Q: What does DFT-HSE06 give for RhCo<sub>2</sub>Ni (110) (space group P4mm, No. 99) (5.4 Å film) (remark: doubtful: it includes the strain energy of another functional's geometry)?
A: The surface energy is 1.52 J m-2.

Task: estimate the DFT-PBEsol result for Ni<sub>2</sub>CuAl<sub>4</sub> (11-20) (space group R-3m, No. 166) (4.1 Å film).
Answer: surface energy 1.60 J m-2

Task: estimate the DFT-r2SCAN result for gallium tantalate (110) (space group Pnc2, No. 30) (8.5 Å film).
Answer: surface energy 1.49 J m-2

Q: What does DFT-PBEsol give for ordered Zr<sub>0.2</sub>Ti<sub>0.8</sub>Fe (110) (space group P4/mmm, No. 123) (8.4 Å film)?
A: The surface energy is 2.61 J m-2.

Q: What does DFT-PBEsol give for Au<sub>5</sub>In<sub>2</sub> (001) (space group C2/c, No. 15) (15.0 Å film)?
A: The surface energy is 0.99 J m-2.

Task: estimate the DFT-PBEsol result for Bi<sub>3</sub>SbSe<sub>6</sub> (010) (space group P2<sub>1</sub>/m, No. 11) (4.1 Å film).
Answer: surface energy 0.26 J m-2

Task: estimate the DFT-PBEsol result for marcasite-type ruthenium dinitride (001) (4.0 Å film).
Answer: surface energy 1.89 J m-2

Task: estimate the HISS+SOC result for ordered InP<sub>0.25</sub>As<sub>0.25</sub>Sb<sub>0.5</sub> (11-20) (space group P3m1, No. 156) (11.0 Å film) (remark: doubtful: it includes the strain energy of another functional's geometry).
Answer: surface energy 0.41 J m-2

Task: estimate the DFT (LDA) result for Nb<sub>7</sub>Ir<sub>6</sub> (10-11) (space group R-3m, No. 166) (4.5 Å film) (remark: doubtful: it includes the strain energy of another functional's geometry).
Answer: surface energy 3.28 J m-2

Q: What does DFT-r2SCAN give for NbFeGe (010) (space group Pnma, No. 62) (7.6 Å film)?
A: The surface energy is 1.74 J m-2.

Q: What does mBEEF give for MgVN<sub>2</sub> (10-10) (space group R-3m, No. 166) (4.2 Å film) (remark: doubtful: it includes the strain energy of another functional's geometry)?
A: The surface energy is 3.07 J m-2.

Task: estimate the EAM (force field) result for Zr<sub>3</sub>Fe<sub>2</sub>Cu (101) (space group P4/mmm, No. 123) (8.9 Å film).
Answer: surface energy 2.53 J m-2

Task: estimate the DFT-r2SCAN result for LaFeSi<sub>2</sub> (100) (space group Cmcm, No. 63) (6.2 Å film).
Answer: surface energy 1.34 J m-2

Task: estimate the DFT-r2SCAN result for Ca<sub>3</sub>Al<sub>2</sub>Ge<sub>4</sub> (110) (space group C2/m, No. 12) (7.7 Å film).
Answer: surface energy 0.88 J m-2

Task: estimate the BEEF-vdW result for MnCo<sub>4</sub> (110) (space group I4/m, No. 87) (11.6 Å film) (remark: doubtful: it includes the strain energy of another functional's geometry).
Answer: surface energy 2.40 J m-2

Q: What does DFT-PBEsol give for the (010) surface of FeSeS (space group P21/c) (13.8 Å film)?
A: The surface energy is 1.36 J m-2.